DFT results

RhPt2Pd2Au3 (space group P2/m, No. 10), -2% isotropic strain within the (001) plane by DFT (LDA) (remark: doubtful) → maximum spin magnetic moment on a single atom 0.000 μB
TiO2 (titanium(IV) oxide) (space group P3121, No. 152) by DFT (PBE) (remark: doubtful: it includes the strain energy of another functional's geometry) → ΔHf -2.98 eV/atom [lab value: TiO2 (phase not stated): formation enthalpy -944.7 kJ/mol, or -3.264 eV/atom (298 K)]